DFT results

Within PBEsol, potassium hexachloroniobate(IV) (K$_2$NbCl$_6$) (P-3m1, trigonal) is found to have a formation energy of -1.6 eV atom⁻¹. Measurements on K2NbCl6 (Fm-3m) find a formation enthalpy of -1594 kJ/mol.